rev-vdW-DF2 predicts that splitting of chemisorbed HCl into chlorine and hydrogen adatoms on Mo(321) pre-covered by chlorine at 7.2 atoms/nm² (1.11 nm² cell) (remark: the saddle has no imaginary mode on a rigid slab; the saddle is mainly another motion than the bond's breaking) has a Cl-H distance in the transition state (breaking bond) of 1.34 Å, a net Bader charge on the adsorbate in the transition state of -0.11 e and a zero-point correction to the forward barrier of -0.03 eV.